Calculated properties

Task: estimate the r²SCAN ΔSCF result for the W$_\text{i}$ defect in corundum (Al$_{2}$O$_{3}$) (charge 0, atom: Al with 6 O at 1.82 to 2.21 Å and 1 W at 2.24 Å, 2.2 Å from the defect) (remark: such values missed their lab check, which had only other elements).
Answer: Al 2p core-electron binding energy shift (ΔCEBE) relative to the pristine lattice -1.17 eV, initial-state Al 2p binding-energy shift with respect to the pristine crystal -0.43 eV and ΔE$_{B}$(Al 2p) due to final-state effects (vs. the pristine host) -0.74 eV